DFT results

cubic RhNi7 [Fm-3m] was studied in DFT-PBEsol, where its lowest optical phonon frequency at Γ (imaginary shown as negative) equals 126.6 cm-1.

monoclinic Ta2O5 [C2/m] (-1.5% biaxial strain in the (010) plane) was studied in WC, where its calculated VBM–CBM gap equals 3.12 eV. Measurements on unstrained Ta2O5 (phase not stated) find a band gap of 3.85 eV (crystalline).

Within r2SCAN+rVV10, SnMgSeTe [P63mc] (remark: doubtful) is found to have an average electron effective mass of 0.43 mₑ.

Within DFT-PBEsol, rhombohedral CoRhCl6 [R-3] (at 6 GPa) (remark: doubtful) is found to have a volume per atom of 16.7 A^3/atom.